{"formula": "the aqueous cleavage of the Si-O bond of SiF3-OSiH3 (a cluster model of SiO2) by NH2OH (by its O)", "case": "3 further explicit waters, etchant at 1 mol/L, an alternative to the lowest path found, associative path", "xc": "DLPNO-CCSD(T)/CBS//B3LYP-D4 plus ωB97M-V/SMD solvation", "remark": "this method missed its lab check", "Gibbs energy barrier at 25 °C (largest rise from the reactants or any minimum reached first) [kJ/mol]": 58.7}
{"formula": "the aqueous cleavage of the Si-O bond of Si(OSiH3)3-OH (a cluster model of SiO2) by NH3", "case": "3 further explicit waters, etchant at 1 mol/L, an alternative to the lowest path found, associative path", "xc": "LC-ωPBE-D3(BJ)/SMD//B3LYP-D4", "remark": "this method missed its lab check", "Gibbs energy barrier at 25 °C (largest rise from the reactants or any minimum reached first) [kJ/mol]": 131.1}
{"formula": "Zr–O bond cleavage in Zr(OH)2F-OZr(OH)3 (a cluster model of ZrO2) by HF together with H3O⁺ in aqueous solution", "case": "3 further explicit waters, etchant at 1 mol/L, its parts already together, a path on which the metal first binds the new group", "xc": "ωB97M-V/C-PCM//B3LYP-D4", "remark": "this method missed its lab check; the metal has fewer neighbors than in many solids, so may react far more easily than its film; the metal may hold too few waters; ωB97M-V's barriers on metals are below measured ones; forms with a further bridge, which can be much lower, were left out", "Gibbs energy barrier at 25 °C (largest rise from the reactants or any minimum reached first) [kJ/mol]": 48.0, "log10 of the Eyring rate per bond in s⁻¹ (25 °C, 1 mol/L of preassociated etchant)": 4.4}
{"formula": "aqueous cleavage of the Si-N bond of Si(OSi(OH)3)(OH)2-NHSiH3 (a cluster model of nitride with silica on it) by HO2⁻ (keeping its O-O bond)", "case": "3 further explicit waters, etchant at 1 mol/L, associative path", "xc": "r2SCAN-D4/SMD//B3LYP-D4", "remark": "this method missed its lab check; ωB97M-V's Si-N barriers are far below those from measured etch rates", "Gibbs energy barrier at 25 °C (largest rise from the reactants or any minimum reached first) [kJ/mol]": 37.2, "log10 of the Eyring rate per bond in s⁻¹ (25 °C, 1 mol/L of etchant)": 6.3}
{"formula": "bond-breaking attack by aqueous F⁻, with NH4⁺ present, on the Si–O bond of the low-k SiOCH model cluster Si(CH3)(OH)2–OSi(OH)3", "case": "3 further explicit waters, etchant at 1 mol/L, its parts already together, associative path", "xc": "PBE0-D3(BJ)/SMD//B3LYP-D4", "remark": "this method missed its lab check", "Gibbs energy barrier at 25 °C (largest rise from the reactants or any minimum reached first) [kJ/mol]": 63.8, "log10 of the Eyring rate per bond in s⁻¹ (25 °C, 1 mol/L of preassociated etchant)": 1.6}
{"formula": "Si-Si bond oxidation of SiH3-SiH3 (silicon cluster model) by H2O2 in aqueous solution", "case": "1 further explicit water, etchant at 1 mol/L, one-step oxidation", "xc": "LC-ωPBE-D3(BJ)/SMD//B3LYP-D4", "remark": "this method missed its lab check", "Gibbs energy barrier at 25 °C (largest rise from the reactants or any minimum reached first) [kJ/mol]": 150.0, "log10 of the Eyring rate per bond in s⁻¹ (25 °C, 1 mol/L of etchant)": -13.5}
{"formula": "the aqueous cleavage of the Si-O bond of Si(OH)3-OH by H3PO4", "case": "1 further explicit water, etchant at 1 mol/L, an alternative to the lowest path found, associative path", "xc": "DLPNO-CCSD(T)/CBS//B3LYP-D4 plus ωB97M-V/SMD solvation", "remark": "this method missed its lab check", "Gibbs energy barrier at 25 °C (largest rise from the reactants or any minimum reached first) [kJ/mol]": 64.1}
{"formula": "Si-N bond-breaking reaction in wet etching of silicon nitride by aqueous F⁻ (cluster model Si(NH2)2(OH)-NHSiH3)", "case": "no further explicit waters, etchant at 1 mol/L, associative path", "xc": "PBE0-D3(BJ)/SMD//B3LYP-D4", "remark": "this method missed its lab check; with so few waters the barrier may be far off; ωB97M-V's Si-N barriers are far below those from measured etch rates", "Gibbs energy barrier at 25 °C (largest rise from the reactants or any minimum reached first) [kJ/mol]": 72.1, "log10 of the Eyring rate per bond in s⁻¹ (25 °C, 1 mol/L of etchant)": 0.2}
{"formula": "GeH(GeH3)(OH)-GeH3 + HF + H3O⁺ in water, Ge-Ge bond cleavage (cluster model of germanium)", "case": "3 further explicit waters, etchant at 1 mol/L, its parts already together, associative path", "xc": "ωB97M-V/SMD//B3LYP-D4", "remark": "this method missed its lab check; ωB97M-V's barriers for Ge and SiGe are far above those from measured etch rates", "Gibbs energy barrier at 25 °C (largest rise from the reactants or any minimum reached first) [kJ/mol]": 139.3, "log10 of the Eyring rate per bond in s⁻¹ (25 °C, 1 mol/L of preassociated etchant)": -11.6}
{"formula": "aqueous cleavage of the Si-N bond of Si(OPO(OH)2)(OH)2-NHSiH3 (a cluster model of nitride in phosphoric acid) by HF with H3PO4", "case": "3 further explicit waters, etchant at 1 mol/L, its parts already together, an alternative to the lowest path found, associative path", "xc": "ωB97M-V/C-PCM//B3LYP-D4", "remark": "this method missed its lab check; ωB97M-V's Si-N barriers are far below those from measured etch rates", "Gibbs energy barrier at 25 °C (largest rise from the reactants or any minimum reached first) [kJ/mol]": 42.8}
{"formula": "HO2⁻-mediated cleavage of the Si-N bond of the silicon nitride cluster model Si(NHSiH3)(NH2)2-NHSiH3 in water, the O-O bond of HO2⁻ staying intact", "case": "3 further explicit waters, etchant at 1 mol/L, an alternative to the lowest path found, associative path", "xc": "LC-ωPBE-D3(BJ)/SMD//B3LYP-D4", "remark": "this method missed its lab check; ωB97M-V's Si-N barriers are far below those from measured etch rates", "Gibbs energy barrier at 25 °C (largest rise from the reactants or any minimum reached first) [kJ/mol]": 62.9}
{"formula": "Si–O bond cleavage in SiF3-OSi(OH)3 (a cluster model of SiO2) by H2O2 in aqueous solution with the reagent's O–O bond left intact", "case": "3 further explicit waters, etchant at 1 mol/L, associative path", "xc": "LC-ωPBE-D3(BJ)/SMD//B3LYP-D4", "remark": "this method missed its lab check", "Gibbs energy barrier at 25 °C (largest rise from the reactants or any minimum reached first) [kJ/mol]": 59.0, "log10 of the Eyring rate per bond in s⁻¹ (25 °C, 1 mol/L of etchant)": 2.5}